{"compound": "Mn2O4Si", "space_group": "Pnma, No. 62", "method": "r2SCAN+D3", "remark": "D3 may have made this false", "m_spin(Mn) [Bohr magnetons]": 4.21, "experiment": "ordered moment = 5 μB (orthorhombic, for Mn, 4.2 K)"}